DFT results

A C atom (in C11H13Hf; bonded to 3 H and Hf) of reacted HfCp2Me2 (split into C11H13ClHf (with Cl from the slab, with no bond to the surface) and CH3 (on Si)) on (2×1)-reconstructed Si(100) surface with each dimer atom capped by one Cl (coverage 0.85 × 10¹⁴ cm⁻²) was studied in HSE06 ΔSCF on r²SCAN+rVV10 geometries (remark: its lab check passed, but had no case like this; other products may be lower), where its core-level C 1s binding energy (from the vacuum level of the adsorbate-free surface, calibrated to one measured line) equals 288.13 eV.